Simulation summary

low-density amorphous InGaZnO4 (4.75 g/cm³), Zn atom (bonded to 4 O at 1.89 to 2.08 Å), defect-free, quenched sample 7 by LAK on r2SCAN geometries (remark: such values missed their lab check; a learned potential made the glass) => nuclear quadrupole coupling constant C_Q of ⁶⁷Zn 24.5 MHz